Q: What does r2SCAN on HSE06 geometries give for La on Zr's site next to Sc on Hf's site in HfZrO4 (Pc) (polar orthorhombic phase, Hf and Zr in alternate (001) planes, charge -1, spin 1/2, about C1 symmetry, nucleus: La with 8 O at 2.30 to 2.93 Å, part of the defect, 2.31 Å from the atom with the most spin) (remark: this charge is never the stable one; the isotropic part lacks core polarization)?
A: The isotropic part of the ¹³⁹La hyperfine tensor is 147 MHz and the axial component T of the ¹³⁹La A-tensor (A∥ = a$_{iso}$ + 2T) is 50.7 MHz.

Task: estimate the r2SCAN+rVV10 result for the etch step SF6(g) → 2 F (each on 1 Si) + SF4 (near the surface, with no covalent bond to it), with the surface's Si-Si parted (SF6 breaking its S-F bond) on clean 2×2 adatom–rest-atom reconstructed Si(111) (1.54 nm² surface cell).
Answer: r(F-S) at the TS, bond broken 1.84 angstrom and minimum possible magnitude of the TS imaginary frequency 396 cm^-1

Task: estimate the rev-vdW-DF2 result for SiH$_{4}$* → SiH$_{3}$* + H* on the Si-terminated NbSi$_{2}$(10-12) surface with 7.8 CH$_{3}$O/nm² preadsorbed (surface cell area 1.53 nm²) (remark: not checked against measurements; the surface itself rearranges; an adsorbed state may be short-lived; it may split as it lands; the layer rearranges into a higher form than its reference, and a lower one may exist).
Answer: reaction energy at infinite separation of the adsorbed species 0.11 eV

Q: What does r2SCAN ΔSCF give for an O atom (neighbours Ga at 1.82 Å (which has 4 O), Ga at 1.92 Å (5 O), Ga at 2.02 Å (5 O)) in amorphous In-Ga oxide (In:Ga = 1:5) (defect-free, quenched sample 8) (remark: not checked against measurements; a learned potential made the glass)?
A: The O 1s XPS binding energy shift vs. the mean over O atoms in the defect-free film is -0.40 eV.

Task: estimate the r2SCAN+rVV10 result for the NiAl(110)/wz-AlN(0001)/NiAl(110) stack in short circuit (8 cation planes thick, CsCl-type NiAl strained to fit the film, abrupt single-domain model, polarized from bottom to top, with one N moved from the film's outermost layer into the electrode at the top interface, one per 42 Å², neutral cell) (remark: not checked against measurements; the electrode is strained by up to 6.0%).
Answer: minimum vacancy–nickel separation after structural relaxation 2.29 angstrom, minimum vacancy–nitrogen separation after structural relaxation 2.92 angstrom, minimum vacancy–aluminum separation after structural relaxation 1.86 angstrom, shortest N–Ni separation of the relocated N after relaxation 1.94 angstrom and shortest N–Al separation of the relocated N after relaxation 1.90 angstrom

Task: estimate the optB86b-vdW result for a bilayer of GaSe-type GaInS2 (S-In-Ga-S from the bottom) on PtSe2 in AbC BaaB stacking (sites lettered from the bottom, anions in capitals, strained to a common lattice) (remark: not checked against measurements).
Answer: calculated VBM–CBM gap 1.1 eV

Q: What does PBEsol give for Be migration by the interstitial mechanism in CaF2 (Fm-3m) (path: the lowest for long-range travel, charge +2) (remark: not checked against measurements)?
A: The migration energy barrier is 0.89 eV.

Task: estimate the rev-vdW-DF2 result for the reaction Ni(dmap)2* → Ni(CH3N(CH3)CH2C(CH3)O)(dmap)* + H* on Al/Ni-terminated NiAl(110) precovered with 4.9 Al(CH3) per nm² (1.64 nm² cell, dmap: 1-dimethylamino-2-propoxide) (remark: this method missed its lab check on clean surfaces' barriers; the barrier may be too high, as the path starts above the reactants' lowest state; any barrier to entering the layer is left out).
Answer: E$_{a}$,app (from the gas-phase reactant) 0.07 eV

Q: What does r2SCAN+rVV10 on rescaled rev-vdW-DF2 geometries give for F/Al$_{3}$Ti(110) with Al termination, F present as an atomic layer (F coverage of 5.7 atoms/nm²) (remark: the same calculation in rev-vdW-DF2 missed its lab check on pure metals)?
A: The average binding energy per F with μ_F = E(HF, g) − ½ E(H$_{2}$, g), negative if exothermic is -1.70 eV.

Q: What does r2SCAN ΔSCF on r2SCAN+rVV10 geometries give for a C atom (in C10H14IrO4; bonded to H and 2 C; one of 2 alike) of the adsorbed product of the step O-H* + Ir(acac)3 → O-Ir(acac)2* + Hacac on hydroxylated monoclinic HfO2(-111), with 2.3 terminal OH and 2.3 bridging OH per nm² (coverage 0.76 per nm²) (remark: its lab check passed, but had no case like this; the product may have lower forms)?
A: The C 1s core ionization energy (relative to the vacuum level of the surface with no adsorbate, calibrated using one experimental peak) is 289.35 eV.

Task: estimate the r2SCAN result for an O vacancy with 2 N in place of 2 O beside it near the interface of amorphous Al2O3 on β-Ga2O3(-201) (in the amorphous Al$_{2}$O$_{3}$, 1.1 Å away from interface 1) (remark: one site in one model; involves a charge at which two N have bonded as N2 or its anion; the defect moves or rebonds away from this site; includes a wider rearrangement of the stack; the same calculation in HSE06 missed its lab check).
Answer: (+2/0) CTL referenced to the VBM of β-Ga$_{2}$O$_{3}$ 2.33 eV

Task: estimate the rev-vdW-DF2 result for CH$_{3}$ adlayer on Al-terminated D0_23 ZrAl$_{3}$(110) (surface cell area 1.47 nm²) (remark: not checked against measurements).
Answer: average adsorption energy per adsorbate at a coverage of 0.7 nm⁻² (negative if bound) -2.19 eV, average adsorption energy per adsorbate at a coverage of 2.7 nm⁻² (negative if bound) -2.17 eV, average adsorption energy per adsorbate at a coverage of 4.1 nm⁻² (negative if bound) -2.12 eV, average adsorption energy per adsorbate at a coverage of 8.2 nm⁻² (negative if bound) -1.98 eV and average adsorption energy per adsorbate at a coverage of 9.5 nm⁻² (negative if bound) -1.90 eV

Task: estimate the r2SCAN result for a near-interface V_N in a pseudomorphic Al$_{0.25}$Ga$_{0.75}$N/GaN(0001) heterostructure (6.0 Å into the Al0.25Ga0.75N from interface 1, the Ga face, (0001), of GaN against Al0.25Ga0.75N, total charge +2, reaction: H in the N vacancy → the vacancy + H on a nearby anion) (remark: one path at one site in one model; not checked against measurements).
Answer: activation barrier in the forward direction 2.16 eV, reverse barrier 0.72 eV and ΔE = E$_{final}$ − E$_{initial}$ 1.44 eV

Q: What does HSE06 on r2SCAN geometries give for an O atom (bonded to 1 In and 3 Zn; 3.19 Å from the defect) at an O vacancy (charge 0; the missing O was bonded to 2 In and 2 Zn; nearest metals Zn at 1.8 Å, In at 2.2 Å, In at 2.2 Å, Zn at 2.4 Å and Zn at 3.1 Å) in amorphous indium-zinc oxide (1:3 In:Zn) (remark: such values missed their lab check; a learned potential made the glass; it may ionize in a larger cell; the sign means little, as η is near 1)?
A: The C_Q(¹⁷O) is -2.04 MHz.

Q: What does DD-r2SCAN give for O$_\text{C}$–Ti$_\text{Si}$ in 4H-silicon carbide (most stable configuration of each charge state) (remark: the spin is unsure; not checked against measurements)?
A: The P$_{min}$ (q = 0), lowest principal value of the elastic dipole tensor P$_{ij}$ (P > 0 for expansion) is 0.3 eV, the intermediate principal elastic dipole component, charge 0 (sign convention: positive = expansive) is 2.2 eV and the largest principal value of the elastic dipole tensor in charge state 0 (positive for lattice expansion) is 23.7 eV.

Q: What does RPBE//rev-vdW-DF2 give for the reaction Ru(EtCp)2* + O* → Ru(EtCp)* + cyclo[C(CH2CH3)CHCH(O)CHCH]* on Ru(10-11) (remark: only an estimate, as no saddle converged)?
A: The barrier height from the separately adsorbed reactants is 1.56 eV.

Q: What does RPBE give for Zr diffusion along the Σ11 (113)[1-10] symmetric tilt grain boundary in fcc Al (remark: the same calculation in r2SCAN missed its lab check)?
A: The relative energy of substitutional Zr, referenced to the most stable Zr state there is 0.00 eV and the E(Zr_Al + V_Al pair) − E(most stable Zr state there) is 0.58 eV.

Q: What does r2SCAN give for an O atom (bonded to 4 In; 3.16 Å from the defect) at an O vacancy holding two H (charge +2; as one H on metal and a hydroxyl; the missing O was bonded to 4 In; nearest metals In at 2.1 Å, In at 2.2 Å, In at 2.5 Å, In at 2.6 Å and Ga at 3.6 Å) in amorphous indium-gallium oxide (2:1 In:Ga) (remark: not checked against measurements; a learned potential made the glass; without the cell's charged background, about 0.2 eV higher per unit of positive charge; with the core hole its sign may differ)?
A: The O 1s binding energy shift without final-state effects, relative to the O average in the defect-free film is 0.39 eV and the ΔE$_{B}$(O 1s, initial state) with respect to the same site in the defect-free cell is 0.17 eV.

Task: estimate the optB88-vdW//rev-vdW-DF2 result for the reaction HI* + F* → HF* + I* on Ir(111) precovered with 13.6 F per nm² (surface cell area 1.03 nm²) (remark: the same calculation in rev-vdW-DF2 missed its lab check on clean surfaces' barriers; an adsorbed state may be short-lived; the path may rise further; only an estimate, as no saddle converged; the top lies below the separated reactants or products).
Answer: barrier height from the separately adsorbed reactants -0.07 eV

Task: estimate the RPBE//rev-vdW-DF2 result for adsorbed BH$_{3}$ on Rh(211) bearing 1.7 preadsorbed 1,1,1,5,5,5-hexafluoroacetylacetonate (hfac) groups per nm² (1.78 nm² cell, hfac: hexafluoroacetylacetonate) (remark: the same calculation in rev-vdW-DF2 missed its lab check on clean surfaces; the layer has a lower arrangement that the search missed; the search may have missed a lower arrangement of the layer; the clean surface's cell may differ in width).
Answer: adsorption energy difference from the bare surface (positive if weaker) 0.10 eV

Q: What does LAK on r2SCAN geometries give for an O atom (bonded to 2 Ga and 1 Zn; 2.87 Å from the defect) at interstitial H (charge -1; as H on metal; nearest metals Zn at 1.6 Å, Zn at 1.7 Å, Ga at 3.2 Å, Ga at 3.2 Å and Ga at 3.5 Å) in amorphous Ga-Zn oxide (Ga:Zn = 1:1) (remark: such values missed their lab check; a learned potential made the glass; usually not the lowest form at this charge; includes a lasting rearrangement of the glass)?
A: The C_Q(¹⁷O) is 4.80 MHz.

Q: What does r2SCAN on r2SCAN+rVV10 geometries give for an N atom (in C6H18N3Ti; bonded to 2 H and Ti) of the adsorbed product of the step N-Ti(NEtMe)3* + NH3 → N-Ti(NH2)(NEtMe)2* + HNEtMe (earlier: Ti(NEtMe)4 binds at N-H and loses NEtMe as HNEtMe) on TiN(111) with a complete NH monolayer at the would-be N positions (at a coverage of 1.08/nm²) (remark: an idealized termination; the product may have lower forms)?
A: The net Bader charge of the nitrogen atom in the ground state is -1.33 e.

Q: What does r2SCAN on r2SCAN+rVV10 geometries give for a surface O atom (bonded to H and Si, and to Hf of the adsorbate; level with the adsorbate-free surface's top heavy atom) beside the adsorbed product of the step O-Hf(NEt2)3* + H2S → O-Hf(NEt2)2(SH)* + HNEt2 (earlier: Hf(NEt2)4 binds at O-H and loses NEt2 as HNEt2) on α-cristobalite SiO2(101) with 4.9 single silanols per nm² (coverage 0.61 per nm²) (remark: the product may have lower forms)?
A: The net Bader charge of the oxygen atom in the ground state is -1.49 e and the Bader charge of O with the core hole (hole charge included) is -0.94 e.

Q: What does PBE0-D3(BJ)/SMD//B3LYP-D4 give for Si–Si bond scission by OH⁻ in water for the silicon model cluster Si(SiH$_{3}$)F$_{2}$–SiH$_{3}$ (microsolvated by 4 extra waters, 1 mol/L etchant, associative route) (remark: this method missed its lab check)?
A: The relative Gibbs energy of the pre-reactive complex (25 °C, separated reactants as zero) is 28.2 kJ/mol, the free energy of TS1 with respect to the isolated reactants at 25 °C (Si–O formation with 2 H transfers) is 24.8 kJ/mol, the ΔG of the adduct intermediate with respect to the separate reactants at 25 °C is -46.8 kJ/mol, the ΔG(separated reactants → TS2) at 25 °C (H transfer with Si–Si bond breaking) is -4.7 kJ/mol and the product-complex free energy at 25 °C, referenced to the free reactants is -141.8 kJ/mol.

Task: estimate the r2SCAN result for Ar$_\text{i}$ in MoN (molybdenum mononitride) (Pnma, no. 62) (ground-state site, kick-out geometry with Ar on the N site, Ar neighbors: 6 Mo and 9 N, matrix N shifted off-lattice).
Answer: closest Ar-Mo contact 2.42 angstrom, closest Ar-N contact 2.66 angstrom and distance from Ar to the nearest ideal N lattice site (vacant) 0.03 angstrom

Q: What does HISS give for interstitial O near the interface of amorphous SiO2 on amorphous InGaZnO4 (5.1 Å into the amorphous InGaZnO4 from interface 1, bonded to 1 O at charge +2, bonded to 1 Ga + 1 In + 1 Zn at charge 0) (remark: one site in one model; a metastable level in HSE06; includes a wider rearrangement of the stack; the defect moves or rebonds away from this site; its depth differs with its charge; the same calculation in HSE06 missed its lab check)?
A: The thermodynamic charge-state transition energy (+1/0) measured from the valence band top of amorphous InGaZnO$_{4}$ is 1.88 eV.

Task: estimate the dielectric-dependent r2SCAN hybrid on r2SCAN geometries result for substitutional Ti on the Ga site at the As core of the Lomer edge dislocation in GaAs (gallium arsenide) (F-43m, no. 216) (Burgers vector 1/2⟨110⟩, line along ⟨110⟩, glide plane (001), core structure: 5/7 ring, one defect per 16.0 Å of line) (remark: the same calculation in r2SCAN missed its lab check in Si; may be much too strong, as the cell's other dislocations add to the shear; includes the potential of a charged line, which depends on the cell; the crystal between the cell's cores is strongly sheared).
Answer: E$_{bind}$ to the dislocation, positive when bound, E$_{F}$ at 47% of E$_{g}$ from the valence band maximum, q$_{core}$ = -1 and q$_{bulk}$ = 0 0.81 eV

Q: What does PBEsol on r2SCAN+rVV10 geometries give for a short-circuited Cr(001)/BaTiO$_{3}$(001)/Cr(001) capacitor with a tetragonal P4mm film (16 cation planes thick, ending in TiO2 below and BaO above, bcc Cr strained to fit the film, abrupt single-domain model, polarized away from the top interface, reached by spontaneous reversal from the opposite polarity) (remark: not checked against measurements; carriers spilled into the film in r2SCAN+rVV10, so barriers and fields reflect a pinned band edge, not the interface)?
A: The out-of-plane E-field in the film (negative if depolarizing) is 1.7 MV/cm.

Q: What does ωB97M-V//ωB97X-D3(BJ) give for the gas-phase ligand exchange TaCp(CO)4 + AlH3 → TaH(CO)4 + AlH2Cp (remark: not checked against measurements)?
A: The enthalpy change at 298 K from the separated reactants to the singlet activated complex of step 1 of 2 is 68.1 kJ/mol.

Task: estimate the r2SCAN with semicore states result for a Ga atom (bonded to 6 O at 1.93 to 2.12 Å) in amorphous indium-gallium oxide (1:2 In:Ga) (pristine structure from quench run 3) (remark: such values missed their lab check; a learned potential made the glass).
Answer: ⁷¹Ga quadrupole coupling C_Q (eQV_zz/h) -14.5 MHz

Q: What does r2SCAN+rVV10 give for Pbcn-phase HfO$_{2}$:La, 6.25% cation-site substitution, 1.56% compensating V_O and 1.56% uncompensated V_O on the O sublattice (fully relaxed, single Hf$_{30}$La$_{2}$O$_{62}$ SQS) (remark: not checked against measurements)?
A: The relative energy (polar Pca2_1 phase = 0) is 78.6 meV per formula unit.

Task: estimate the HSE06 on r2SCAN+rVV10 geometries result for Y,V-codoped polar orthorhombic ZrO$_{2}$ (Pca2₁) with 6.25% Y and 6.25% V on the cation sites (σ = 0, Zr$_{28}$Y$_{2}$V$_{2}$O$_{64}$ SQS (one configuration), homogeneous P reversal through Pbcm, O anions traversing the metal planes).
Answer: calculated VBM–CBM gap (at the transition state) 3.3 eV